Simulation summary

compound  space group  case  method  work function [eV]
CaAs2 (0 1 0) surface  P21/m  5.7 Å film  DFT (PBEsol)  3.79
HfZr4Zn  P4/mmm  (110) surface, 8.9 Å film  DFT (PBEsol)  4.02
Mg2Y3Sc (1 0 1) surface  P4/mmm  3.5 Å film  r²SCAN+SOC  3.13
Ba2Pb (0 0 1) surface  Pnma  10.6 Å film  SG4  2.10
V3WCr  C2/m  (001) surface, 11.7 Å film  N12  3.45
YNiCuZn (11-20) surface  R3m  4.1 Å film  r2SCAN meta-GGA  4.00
Zr2Ni2Sb  P4/mbm  (100) surface, 10.2 Å film  HSEsol  3.52
LaIr4Ge6 (0 0 1) surface  I-42m  8.9 Å film  MVS  4.83